amorphous InGaZnO<sub>4</sub> quenched at 270 K/ps, In atom (bonded to 5 O; 3.66 Å from the defect) at an O vacancy holding two H (charge 0; as two H on metals; the missing O was bonded to 2 In and 2 Zn; nearest metals Zn at 1.8 Å, Zn at 2.0 Å, In at 2.2 Å, Ga at 3.4 Å and Ga at 3.5 Å) by HSE06 on r2SCAN geometries (remark: such values missed their lab check, which had only other elements; a learned potential made the glass; includes a lasting rearrangement of the glass) -> C_Q (e²qQ/h) of ¹¹⁵In 198 MHz